Simulation summary

| Formula | Space group | Theory | Result |
|---|---|---|---|
| CaSn₂Sb₂ | Cmcm | r2SCAN+rVV10 | bare Drude plasma energy 3.71 eV; lowest principal unscreened plasma frequency 1.75 eV; lowest plasmon excitation energy 13.83 eV; plasmonic figure of merit −ε′/ε″ at 633 nm 0.56; solar absorptance of an opaque sample 30 %; daylight transmittance of a 10 nm film 15 % |
| FeCo₂RhN | P4/mmm | r2SCAN | bare Drude plasma energy 3.79 eV; lowest principal unscreened plasma frequency 3.66 eV; lowest plasmon excitation energy 9.45 eV; solar absorptance of an opaque sample 43 %; daylight transmittance of a 10 nm film 18 %; width of the hyperbolic region 0.00 eV |
| Y₂InSi₂ | P4/mbm | r2SCAN | bare Drude plasma energy 3.65 eV; lowest principal unscreened plasma frequency 3.53 eV; lowest plasmon excitation energy 14.53 eV; solar absorptance of an opaque sample 46 %; daylight transmittance of a 10 nm film 21 %; width of the hyperbolic region 0.00 eV |
| La₂RhIrIn₄ | Amm2 | r2SCAN | bare Drude plasma energy 3.64 eV; lowest principal unscreened plasma frequency 3.54 eV; lowest plasmon excitation energy 12.65 eV; solar absorptance of an opaque sample 47 %; daylight transmittance of a 10 nm film 23 %; width of the hyperbolic region 0.00 eV |
| Pd2AsO6 | P42/mnm | r2SCAN | bare Drude plasma energy 2.50 eV; lowest principal unscreened plasma frequency 1.71 eV; solar absorptance of an opaque sample 63 %; daylight transmittance of a 10 nm film 56 %; width of the hyperbolic region 0.05 eV; mean interband ε″ (800–2500 nm) 14 |
| Ti₅Ir₆Cu | Immm | r2SCAN | bare Drude plasma energy 3.99 eV; lowest principal unscreened plasma frequency 2.21 eV; lowest plasmon excitation energy 13.30 eV; solar absorptance of an opaque sample 43 %; daylight transmittance of a 10 nm film 14 %; width of the hyperbolic region 0.17 eV |
| RhZn₁₃ | C2/m | r2SCAN | bare Drude plasma energy 5.69 eV; lowest principal unscreened plasma frequency 5.54 eV; lowest plasmon excitation energy 13.49 eV; plasmonic figure of merit −ε′/ε″ at 633 nm 0.14; solar absorptance of an opaque sample 32 %; daylight transmittance of a 10 nm film 11 % |
| Sc3Zr2Ag3 | Immm | r2SCAN | bare Drude plasma energy 3.38 eV; lowest principal unscreened plasma frequency 2.97 eV; lowest plasmon excitation energy 12.49 eV; plasmonic figure of merit −ε′/ε″ at 633 nm 0.32; solar absorptance of an opaque sample 40 %; daylight transmittance of a 10 nm film 31 % |
| niobium tin carbide (Nb₂SnC) | C2/m | r2SCAN | bare Drude plasma energy 5.37 eV; lowest principal unscreened plasma frequency 4.53 eV; lowest plasmon excitation energy 17.87 eV; solar absorptance of an opaque sample 41 %; daylight transmittance of a 10 nm film 28 %; width of the hyperbolic region 0.00 eV |
| PtAu | R-3m | r2SCAN | bare Drude plasma energy 7.04 eV; lowest principal unscreened plasma frequency 6.45 eV; plasmonic figure of merit −ε′/ε″ at 633 nm 0.52; solar absorptance of an opaque sample 29 %; daylight transmittance of a 10 nm film 23 %; width of the hyperbolic region 0.00 eV |
| NiZnAl₄ | I4₁/amd | r2SCAN | bare Drude plasma energy 7.02 eV; lowest principal unscreened plasma frequency 6.91 eV; lowest plasmon excitation energy 16.06 eV; solar absorptance of an opaque sample 33 %; daylight transmittance of a 10 nm film 34 %; width of the hyperbolic region 0.00 eV |
| ScCu₄Si₂ | R-3m | r2SCAN | bare Drude plasma energy 5.36 eV; lowest principal unscreened plasma frequency 4.54 eV; lowest plasmon excitation energy 16.26 eV; plasmonic figure of merit −ε′/ε″ at 633 nm 0.81; solar absorptance of an opaque sample 39 %; daylight transmittance of a 10 nm film 51 % |